Calculated properties

compound	system	functional	remark	result
(111) face of bare aluminum	ordered monolayer of the carboxylic acid C9H18O2 (R-COOH → RCOO* + ½ H2, R = octyl), 3.63 molecules/nm², 1 per cell	BEEF-vdW on rev-vdW-DF2 geometries	not checked against measurements; a thicker slab binds a little more weakly	SAM formation energy per molecule vs the unfunctionalized surface and gas-phase precursor (negative if exothermic) -2.15 eV
bare rutile TiO2(110)	ordered monolayer of the sulfonic acid C10H5F17O3S (R-SO3H → RSO3* + H*, R = 1H,1H,2H,2H-perfluorodecyl, H* on a surface anion), 2.09 molecules per nm², 2 per cell	BEEF-vdW on rev-vdW-DF2 geometries	not checked against measurements; sensitive to the slab's thickness	SAM formation energy per molecule vs the unfunctionalized surface and gas-phase precursor (negative if exothermic) -2.46 eV
adsorbate-free RuO2(110)	ordered monolayer of the amine C18H39N (R-NH2 → RNH2*, R = octadecyl), 2.55 molecules/nm², 1 per cell	rev-vdW-DF2	not checked against measurements; r2SCAN+rVV10's magnetism here may be an artefact; without spin, though the layer may be magnetic	SAM formation energy per molecule vs the unfunctionalized surface and gas-phase precursor (negative if exothermic) -3.54 eV; ΔE_rxn per unit area (vs uncoated surface + gas, negative if exothermic) -9.0 eV/nm²
unpassivated (10-10) face of wurtzite ZnO	ordered monolayer of the amine C8H19N (R-NH2 → RNH2*, R = octyl), 4.47 molecules/nm², 3 per cell	r2SCAN+rVV10 on rev-vdW-DF2 geometries	not checked against measurements	SAM formation energy per molecule vs the unfunctionalized surface and gas-phase precursor (negative if exothermic) -2.00 eV